Relaxed structures from a DFT study of an O vacancy near the interface of Si4O5N2 on Si(001)

They can include metastable forms and reference structures, such as a clean host or a free molecule. Learned potentials proposed many of the starting structures, and made any amorphous part.

A periodic cell (H6N22O53Si154, charge +1, net moment 1 μB), relaxed in HSE06:
235
Lattice="11.5491 0 0 0 11.5491 0 -0.5436 -0.5228 28.8671" pbc="T T T"
O 10.95 7.245 0.325
O 3.52 11.251 0.297
Si 2.258 3.505 0.609
Si 9.308 3.874 0.622
O 5.262 6.015 0.614
Si 1.92 11.152 0.596
Si 5.136 11.233 0.649
Si 4.661 7.513 0.683
Si 8.963 0.002 0.81
Si 5.279 3.292 0.842
Si 2.348 7.471 1.02
Si 9.463 7.47 1.081
Si 1.714 1.618 1.93
O 5.612 8.054 1.884
Si 9.347 1.921 2.038
Si 1.821 5.435 2.03
Si 5.504 5.229 2.078
Si 9.409 9.58 2.081
Si 5.487 1.462 2.155
Si 1.746 9.414 2.16
Si 9.35 5.533 2.282
Si 5.566 9.642 2.333
Si 11.344 1.803 3.337
Si 11.414 5.542 3.418
Si 11.338 9.475 3.445
Si 3.551 1.643 3.474
Si 7.451 1.81 3.451
Si 3.648 5.527 3.511
Si 7.376 5.604 3.495
Si 7.555 9.615 3.547
Si 3.593 9.572 3.615
Si 3.629 3.603 4.843
Si 11.375 3.659 4.813
Si 3.647 7.527 4.815
Si 11.352 7.509 4.769
Si 7.461 7.586 4.799
Si 11.348 11.435 4.758
Si 7.54 -0.052 4.896
Si 7.423 3.696 4.867
Si 3.59 11.425 4.978
Si 9.419 7.526 6.141
Si 9.474 -0.113 6.2
Si 1.718 3.666 6.217
Si 5.531 3.656 6.241
Si 9.419 3.681 6.165
Si 1.713 7.535 6.167
Si 5.56 7.554 6.193
Si 1.648 11.427 6.231
Si 5.583 11.419 6.219
Si 9.429 5.617 7.534
Si 1.691 9.472 7.522
Si 9.44 9.472 7.512
Si 1.706 1.769 7.6
Si 5.578 1.75 7.605
Si 9.453 1.783 7.579
Si 1.723 5.621 7.556
Si 5.56 5.622 7.556
Si 5.571 9.48 7.555
Si 3.646 1.748 8.934
Si 7.516 1.748 8.928
Si 3.648 5.636 8.937
Si 7.502 5.62 8.905
Si 11.349 5.627 8.927
Si 3.616 9.495 8.879
Si 7.516 9.487 8.891
Si 11.35 9.484 8.903
Si 11.36 1.773 8.963
Si -0.178 -0.166 10.314
Si 3.64 -0.172 10.293
Si 7.514 -0.167 10.31
Si -0.175 3.693 10.294
Si 3.663 3.675 10.267
Si 7.508 3.68 10.252
Si -0.177 7.585 10.269
Si 3.633 7.601 10.264
Si 7.515 7.572 10.253
Si 9.426 3.645 11.601
Si 1.762 3.659 11.646
Si 5.592 3.683 11.618
Si 9.45 7.605 11.609
Si 5.575 7.659 11.595
Si 1.753 -0.172 11.698
Si 5.559 -0.163 11.656
Si 9.448 -0.157 11.675
Si 1.732 7.567 11.667
Si 9.48 5.616 12.828
Si 5.539 5.695 12.833
Si 5.567 1.757 13.01
Si 9.443 1.762 13.044
Si 1.756 5.592 12.964
Si 1.748 1.757 13.063
Si 1.798 9.467 13.092
Si 5.618 9.521 13.104
Si 9.446 9.491 13.065
Si 7.517 5.778 14.029
Si -0.214 5.448 14.241
Si 3.703 5.676 14.3
Si -0.182 1.719 14.434
Si 7.487 1.725 14.376
Si 3.681 1.811 14.433
Si -0.159 9.429 14.403
Si 3.72 9.459 14.525
Si 7.561 9.625 14.509
Si 7.341 3.863 15.276
Si -0.111 7.369 15.527
Si 7.54 7.546 15.582
Si 3.628 3.811 15.733
Si -0.173 -0.218 15.811
Si 3.752 -0.1 15.817
Si -0.255 3.625 15.822
Si 3.756 7.471 15.865
Si 7.643 -0.014 16.053
Si 9.08 3.864 16.738
Si 5.638 4.449 16.787
Si 9.501 7.083 16.763
Si 5.801 6.797 16.949
Si 1.709 6.882 16.919
Si 1.764 0.174 17.026
Si 1.721 4.371 17.043
H 1.748 1.673 17.053
Si 5.606 -0.04 17.303
N 9.299 5.431 17.418
Si 9.709 -0.025 17.49
O 8.322 2.761 17.771
O 1.42 7.838 18.241
O 5.393 10.115 18.208
O 6.051 3.949 18.333
N 5.689 1.339 18.432
N 9.801 7.635 18.409
O 1.993 3.705 18.535
O 6.314 6.977 18.514
O 9.544 10.235 18.465
O 10.249 1.111 18.586
Si 6.922 2.607 18.596
Si 9.731 6.015 18.933
Si 1.877 -0.064 19.365
O 11.164 5.449 19.449
Si 9.443 8.942 19.417
N 3.593 -0.108 19.613
O 3.464 8.667 19.584
Si 4.47 9.945 19.552
Si 1.859 8.379 19.687
Si 4.578 1.311 19.782
Si 7.175 7.097 19.875
N 1.078 1.479 19.959
Si 1.969 3.014 19.998
N 7.85 8.689 20.003
Si 10.904 1.308 20.069
O 7.421 2.364 20.113
N 8.535 5.955 20.14
N 1.237 9.982 20.099
N 3.52 2.509 20.556
Si 0.54 5.679 20.748
O 1.407 7.089 20.68
O 7.608 -0.261 20.785
O 10.421 9.019 20.773
O 5.468 9.721 20.806
O 10.187 2.488 20.945
O 10.681 -0.008 20.978
O 1.392 4.286 20.953
H 6.217 6.863 20.96
Si 7.071 9.784 21.044
Si 7.073 1.213 21.22
Si -0.051 10.176 21.228
N 5.4 1.154 21.337
Si 9.04 5.68 21.727
N 10.844 5.781 22.021
H 2.943 0.496 22.086
Si 3.91 1.597 22.059
Si 9.272 2.681 22.285
O 8.706 4.205 22.295
O 8.006 1.688 22.459
O 8.227 6.751 22.614
O 7.413 9.335 22.576
O 0.547 10.292 22.756
Si 7.34 7.909 23.324
O 5.761 7.503 23.38
O 3.977 2.051 23.622
O 10.166 2.518 23.622
Si -0.425 5.57 23.639
H 1.778 4.939 23.762
Si 0.968 10.899 24.233
H 7.275 4.581 24.325
O 3.318 8.142 24.326
O 2.454 0.026 24.39
N 1.007 5.21 24.361
O 9.899 5.872 24.55
O -0.029 0.553 24.661
Si 4.816 7.579 24.691
Si 3.598 1.073 24.905
N 7.98 7.915 24.916
Si 10.469 1.726 25.009
N 7.308 5.105 25.188
N 0.913 9.547 25.308
O 4.901 0.244 25.405
O 4.743 6.082 25.352
Si 8.529 6.304 25.374
Si 2.269 8.515 25.53
O 9.194 1.07 25.745
N 5.487 8.668 25.832
O 10.993 2.891 25.989
N 7.358 10.657 26.049
O 3.134 2.038 26.114
Si 1.415 5.532 26.058
O 1.858 7.061 26.095
Si 7.164 8.947 26.053
Si 5.884 5.224 26.171
O 10.063 10.204 26.238
O 2.599 4.549 26.482
Si 8.879 -0.297 26.56
Si 5.945 -0.046 26.632
O 3.056 9.295 26.69
Si -0.087 9.58 26.743
N 5.212 3.762 26.796
Si 3.522 3.337 27.038
N 0.04 5.304 27.043
N 9.028 6.365 26.979
O -0.366 8.041 27.102
Si 4.563 9.09 27.209
O 6.463 1.353 27.251
Si -0.361 3.654 27.399
O 6.437 6.114 27.415
Si 10.598 6.618 27.583
O 7.537 8.491 27.572
Si 6.155 2.806 27.926
N 5.213 10.536 27.876
Si 7.729 6.913 27.978
O 0.537 10.374 28.041
O 0.855 2.884 28.093
O 8.941 -0.124 28.171
O 4.494 7.887 28.266
O 7.548 3.462 28.399
O 10.017 3.57 28.479
H 1.362 7.073 28.488
N 3.285 2.986 28.731

A periodic cell (H12N44O107Si308, charge +1, net moment 1 μB), relaxed in HSE06:
471
Lattice="11.5491 11.5491 0 -11.5491 11.5491 0 -0.5436 -0.5228 28.8671" pbc="T T T"
O -0.636 7.301 0.159
O -8.059 11.255 0.275
O 0.388 11.354 0.318
O -0.605 18.763 0.338
O 3.304 11.319 0.365
Si -1.254 11.423 0.506
Si 2.23 3.543 0.593
Si -2.251 3.869 0.599
O 5.192 6.037 0.6
Si -9.658 11.169 0.588
Si -6.446 11.221 0.613
Si -2.246 15.383 0.605
O 5.212 17.554 0.635
Si -6.921 7.509 0.702
Si 4.595 7.538 0.661
Si 4.946 11.257 0.67
Si 2.213 15.07 0.682
Si 8.973 11.544 0.833
Si -6.314 14.848 0.797
Si 5.218 14.833 0.883
Si -2.079 7.47 0.995
Si 2.287 7.561 1.016
Si 1.837 11.331 1.142
Si -2.091 18.989 1.092
Si 2.321 19.035 1.05
Si -1.996 13.331 1.832
O -5.945 8.054 1.883
O 5.557 8.077 1.857
Si -9.827 13.192 1.924
Si 1.802 5.492 2.009
Si -2.002 9.589 1.97
Si 9.352 13.474 2.043
Si -6.073 16.786 2.044
Si 9.407 9.56 2.086
Si -6.054 13.009 2.105
Si 5.484 16.777 2.096
Si 1.8 17.009 2.072
Si -2.168 5.55 2.238
Si 5.465 13.007 2.189
Si 1.738 20.989 2.169
Si -5.977 9.65 2.308
Si 5.51 9.658 2.327
Si 1.818 13.351 2.257
Si -2.215 17.044 2.28
Si 1.802 9.392 2.381
Si -0.198 1.81 3.337
Si -3.981 13.271 3.274
Si -0.137 5.551 3.419
Si -3.918 9.649 3.425
Si -0.212 13.4 3.431
Si 7.455 13.358 3.45
Si -0.163 17.093 3.442
Si 3.638 5.54 3.496
Si -4.149 5.608 3.459
Si -0.22 9.443 3.52
Si 7.527 9.617 3.519
Si -7.977 13.189 3.456
Si -4.193 17.146 3.469
Si 3.645 17.092 3.541
Si -0.218 21.029 3.455
Si -7.945 9.586 3.609
Si 3.667 13.273 3.661
Si 3.657 9.549 3.754
Si -4.053 7.615 4.729
Si -0.166 3.664 4.81
Si -0.203 7.485 4.815
Si 7.451 7.581 4.785
Si -0.198 11.436 4.792
Si 11.349 11.443 4.76
Si -3.976 11.489 4.83
Si -7.914 15.154 4.818
Si -4.079 15.18 4.755
Si -0.202 19.066 4.779
Si 3.651 19.098 4.82
Si 3.677 7.491 4.879
Si 7.538 11.49 4.891
Si -0.194 15.244 4.878
Si 7.438 15.259 4.856
Si -7.949 11.435 4.972
Si 3.681 15.229 4.954
Si 3.619 11.436 5.067
Si -2.145 7.523 6.148
Si -2.142 19.082 6.137
Si -2.122 3.685 6.162
Si 1.73 3.665 6.208
Si 1.72 7.524 6.191
Si 5.591 7.531 6.227
Si -5.953 7.579 6.156
Si -9.894 11.431 6.225
Si -5.936 11.422 6.178
Si -2.083 11.44 6.201
Si 9.472 11.437 6.197
Si -5.975 15.173 6.17
Si -2.158 15.241 6.176
Si 1.715 19.091 6.17
Si 1.649 11.429 6.267
Si 5.617 11.421 6.268
Si 1.722 15.231 6.255
Si 5.59 15.251 6.295
Si -2.126 5.616 7.541
Si -5.959 9.492 7.532
Si -2.114 9.474 7.513
Si 1.696 9.466 7.541
Si 9.437 9.475 7.513
Si -5.951 17.127 7.54
Si -2.138 17.177 7.539
Si 1.694 21.029 7.521
Si 1.71 1.771 7.595
Si 1.731 5.609 7.565
Si -5.95 5.671 7.573
Si 5.588 9.469 7.58
Si -5.958 13.295 7.575
Si -2.108 13.336 7.58
Si 1.707 13.325 7.625
Si 5.6 13.317 7.629
Si 9.451 13.334 7.576
Si 1.725 17.188 7.575
Si -4.031 5.636 8.932
Si -0.199 5.625 8.926
Si 3.671 5.616 8.92
Si -7.919 9.501 8.862
Si -4.032 9.492 8.893
Si -0.203 9.483 8.907
Si 3.625 9.491 8.889
Si 7.527 9.484 8.91
Si -7.892 13.295 8.914
Si -4.04 13.299 8.927
Si 3.655 13.303 8.943
Si 7.529 13.304 8.947
Si -4.044 17.164 8.923
Si -0.208 17.184 8.927
Si 3.664 17.202 8.935
Si -0.199 21.037 8.9
Si -0.189 1.775 8.957
Si -0.2 13.327 8.968
Si -0.181 -0.162 10.312
Si -4.038 3.687 10.266
Si -0.179 3.692 10.293
Si -7.91 7.613 10.262
Si -4.027 7.586 10.267
Si -0.179 7.584 10.27
Si 3.643 7.586 10.257
Si 7.513 7.569 10.266
Si -7.904 11.38 10.281
Si -4.04 11.386 10.311
Si -0.184 11.385 10.315
Si 3.645 11.379 10.298
Si 7.518 11.384 10.322
Si -7.881 15.215 10.261
Si -4.041 15.224 10.26
Si -0.182 15.249 10.294
Si 3.669 15.235 10.266
Si -0.185 19.14 10.27
Si -2.12 3.648 11.607
Si 1.762 3.657 11.638
Si -2.095 7.611 11.618
Si -5.974 7.666 11.599
Si 5.572 7.658 11.602
Si -5.96 15.231 11.619
Si -2.124 15.194 11.605
Si 1.761 15.214 11.639
Si 5.591 15.236 11.622
Si -2.102 19.154 11.615
Si 1.736 7.558 11.658
Si -9.795 11.38 11.688
Si -5.994 11.389 11.655
Si -2.106 11.394 11.675
Si 1.751 11.378 11.694
Si 5.56 11.388 11.663
Si 9.45 11.394 11.681
Si 1.73 19.121 11.658
Si -2.069 5.618 12.83
Si -6.013 5.7 12.833
Si 5.533 5.692 12.836
Si -2.075 17.165 12.83
Si -2.109 1.764 13.049
Si 1.752 5.587 12.963
Si -5.991 13.308 13.011
Si -2.111 13.313 13.045
Si 5.564 13.31 13.013
Si 1.751 17.146 12.957
Si 1.742 1.756 13.059
Si -9.757 9.469 13.085
Si -5.937 9.526 13.105
Si -2.106 9.496 13.069
Si 1.796 9.461 13.082
Si 5.611 9.521 13.108
Si 9.439 9.491 13.069
Si 1.742 13.308 13.057
Si -4.034 5.779 14.024
Si -4.039 17.326 14.028
Si -0.216 5.445 14.243
Si -0.217 16.995 14.237
Si 3.696 5.672 14.302
Si 3.694 17.23 14.293
Si -0.187 1.717 14.435
Si -0.158 9.423 14.397
Si -4.071 13.279 14.371
Si -0.189 13.263 14.431
Si 7.482 13.277 14.378
Si -7.879 13.365 14.433
Si 3.673 13.362 14.427
Si -0.163 20.975 14.399
Si -7.838 9.464 14.522
Si 3.711 9.457 14.524
Si -3.996 9.629 14.507
Si 7.553 9.624 14.512
Si -4.216 3.868 15.273
Si -4.224 15.414 15.275
Si -0.12 7.367 15.527
Si -0.122 18.916 15.523
Si -4.014 7.547 15.573
Si 7.529 7.543 15.582
Si 3.607 3.812 15.742
Si 3.611 15.364 15.724
Si -0.267 3.622 15.826
Si -11.735 11.324 15.807
Si -0.185 11.323 15.804
Si -7.815 11.453 15.815
Si 3.738 11.451 15.809
Si -0.267 15.171 15.818
Si -7.803 7.474 15.86
Si 3.742 7.468 15.866
Si -3.925 11.543 16.048
Si 7.625 11.535 16.056
Si -2.482 3.87 16.741
Si -2.484 15.41 16.734
Si -2.06 7.085 16.766
Si -5.928 15.994 16.792
Si 5.62 16.001 16.774
Si -2.062 18.627 16.761
Si -5.757 6.8 16.936
Si 5.787 6.795 16.948
Si 1.695 6.877 16.922
Si 1.699 18.431 16.911
Si -9.802 11.728 17.026
Si 1.751 11.74 17.011
H -9.823 13.227 17.038
H 1.731 13.239 17.016
Si 1.706 15.924 17.036
Si 1.7 4.372 17.058
Si -5.965 11.52 17.302
Si 5.582 11.508 17.306
N -2.254 5.435 17.411
N -2.265 16.974 17.418
Si -1.866 11.524 17.472
Si 9.689 11.514 17.481
O -3.249 2.761 17.763
O -3.247 14.308 17.762
O 1.403 7.842 18.228
O -6.173 10.125 18.203
O 5.363 10.114 18.208
O 1.398 19.384 18.231
O -5.502 15.502 18.338
O 6.028 15.498 18.318
N -1.78 7.644 18.404
N -5.89 12.899 18.427
N 5.658 12.89 18.424
N -1.771 19.179 18.405
O 1.978 3.702 18.543
O -5.243 6.982 18.491
O 6.301 6.972 18.512
O -2.067 10.247 18.453
O 9.515 10.223 18.453
O -1.309 12.679 18.541
O 1.984 15.267 18.53
O -1.311 1.096 18.57
Si -4.642 14.15 18.596
Si 6.898 14.157 18.589
Si -1.842 6.02 18.942
Si -1.839 17.562 18.935
Si 1.853 11.493 19.346
Si -2.153 8.95 19.412
Si -9.694 11.498 19.367
Si -2.13 20.486 19.414
O -0.414 5.459 19.46
Si -7.101 9.956 19.544
O -0.405 17.001 19.451
O -8.105 8.675 19.555
O 3.428 8.671 19.586
Si 4.437 9.942 19.554
N 3.566 11.444 19.611
N -7.976 11.454 19.605
Si 1.82 8.373 19.688
Si 1.843 19.933 19.674
Si -7 12.879 19.785
Si 4.553 12.861 19.782
Si -4.397 7.077 19.873
N 1.056 13.042 19.938
Si -4.396 18.643 19.879
N 1.054 1.481 19.957
Si 1.924 3.039 20.023
N -3.738 8.682 20.009
N 7.828 8.684 20.005
Si -0.67 12.88 20.034
Si 1.952 14.571 19.993
Si -0.668 1.296 20.063
N -3.054 5.938 20.121
N -10.329 9.983 20.088
N 1.198 9.994 20.051
O -4.127 13.877 20.101
O 7.387 13.902 20.101
N -3.033 17.505 20.146
N -8.067 14.067 20.569
N 3.502 14.068 20.554
O 1.365 7.106 20.679
Si 0.524 17.237 20.746
O 1.394 18.643 20.67
Si 0.451 5.708 20.814
O -1.166 9.048 20.751
O -6.121 9.729 20.806
O 5.44 9.711 20.803
O -3.97 11.261 20.85
O 7.571 11.28 20.761
O -1.143 20.552 20.761
O -1.396 2.462 20.925
H -5.399 6.855 20.919
O -0.925 11.56 20.914
O -1.38 14.061 20.922
O 1.375 15.843 20.949
O 1.326 4.298 20.962
H 6.194 6.857 20.961
Si 7.043 9.78 21.041
O 10.661 11.521 20.962
Si -4.52 9.753 21.073
Si -0.088 10.206 21.177
Si -4.492 12.751 21.233
Si 7.046 12.755 21.212
Si -0.068 21.712 21.219
N -6.169 12.726 21.333
N 5.371 12.697 21.335
Si -2.525 5.648 21.724
Si -2.524 17.243 21.736
N -0.792 5.882 22.028
N -0.718 17.347 22.023
H -8.62 12.033 22.081
H 2.901 12.079 22.084
Si -7.666 13.146 22.063
Si 3.89 13.159 22.063
O -2.901 4.154 22.211
Si -2.304 2.663 22.273
Si -2.279 14.24 22.277
O -2.846 15.766 22.304
O 7.974 13.211 22.448
O -3.46 6.681 22.548
O -3.55 13.254 22.457
O -4.232 9.262 22.6
O 7.387 9.339 22.577
O -3.335 18.315 22.626
O -11.021 10.26 22.748
O 0.548 10.402 22.67
Si -4.32 7.807 23.304
Si 7.317 7.92 23.341
O -5.912 7.43 23.354
O 5.747 7.502 23.402
O -1.42 2.418 23.592
O -7.598 13.575 23.631
O 3.967 13.607 23.633
O -1.366 14.075 23.605
Si -0.44 17.135 23.642
H 1.236 4.702 23.747
Si -0.581 6.166 23.718
H 1.757 16.478 23.764
O -0.719 7.747 24.089
Si -10.613 10.865 24.231
Si 1.023 10.917 24.16
H -4.464 4.374 24.346
N 0.863 5.455 24.306
O -8.323 8.111 24.314
H -4.283 16.146 24.327
O -1.903 5.542 24.44
O 3.31 8.105 24.358
O -9.126 11.541 24.392
O 2.524 11.521 24.368
N 0.987 16.756 24.362
O 0.075 12.147 24.621
O -1.658 17.453 24.557
O -0.071 0.493 24.669
Si -6.835 7.517 24.676
Si 4.801 7.568 24.716
N -3.706 7.746 24.901
Si -7.98 12.59 24.907
Si 3.601 12.616 24.914
N -3.602 19.477 24.94
Si -1.11 1.688 24.99
Si -1.049 13.241 24.969
N 0.918 9.5 25.111
N -4.438 4.963 25.165
N -4.239 16.651 25.201
Si -3.157 6.092 25.307
N 0.858 21.064 25.311
O -6.95 6.027 25.355
O 4.753 6.077 25.381
Si -0.603 8.764 25.35
O -1.718 9.927 25.442
O -6.675 11.761 25.4
O 4.922 11.836 25.434
Si -3.035 17.867 25.384
Si -9.336 8.49 25.541
Si 2.24 8.513 25.532
O -2.321 12.473 25.598
N -6.153 8.6 25.817
O 9.168 12.596 25.76
N 5.449 8.685 25.854
O -0.534 2.83 25.959
Si 1.362 5.559 25.956
Si -4.469 8.834 26.009
N -4.254 10.555 25.971
O -0.586 14.374 26.02
Si 7.122 8.945 26.092
N 7.315 10.653 26.134
O 3.063 13.536 26.13
O -8.44 13.554 26.118
Si 1.388 17.058 26.063
O 1.839 18.581 26.133
Si -5.807 5.161 26.167
O 1.817 7.092 26.18
Si -2.631 11.014 26.239
Si -5.668 16.754 26.183
O 10.009 10.166 26.265
O 2.537 4.524 26.368
O 2.523 16.031 26.508
Si 8.854 11.246 26.593
Si -5.608 11.45 26.604
O -0.638 7.935 26.731
O -8.548 9.288 26.69
O 2.993 9.374 26.658
Si 5.906 11.514 26.698
N -6.36 15.285 26.768
N 5.116 15.253 26.835
Si -0.127 21.114 26.753
N -2.658 6.167 26.93
N 0.016 5.272 27.009
Si -8.074 14.899 26.984
N 0.014 16.828 27.04
N -2.539 17.926 26.989
Si 3.444 14.823 27.072
O -0.374 19.573 27.133
Si -7.04 9.06 27.197
Si 4.482 9.123 27.201
O -5.085 12.849 27.231
Si -0.385 3.63 27.349
O 6.446 12.894 27.338
O -5.238 6.065 27.397
Si -1.073 6.531 27.423
Si -0.391 15.181 27.406
O -4.063 8.396 27.523
O -5.122 17.62 27.451
O 7.486 8.469 27.609
Si -0.967 18.146 27.594
O -2.329 11.023 27.836
Si -3.9 6.814 27.929
N -6.352 10.496 27.856
N 5.084 10.571 27.915
Si -5.431 14.302 27.894
O -11.049 10.375 28.044
Si 6.095 14.353 27.976
Si -3.839 18.443 27.998
O 0.807 2.874 28.104
O 4.411 7.897 28.233
O 8.955 11.43 28.201
O 0.752 14.391 28.207
O -7.123 7.877 28.276
O -1.596 3.518 28.392
O -4.051 14.939 28.435
O -1.614 15.208 28.418
O -4.079 3.488 28.464
H 1.231 7.287 28.526
H 1.341 18.604 28.515
N -8.305 14.576 28.696
N 3.217 14.502 28.772
